First-principles data

| Formula | Space group | Theory | Result |
|---|---|---|---|
| Mg₂SSe | R3̄m | r2SCAN | incompressibility 72 GPa |
| Co₂GeS₄ | P4̄2m | r2SCAN | net spin moment 0.00 μ_B/atom |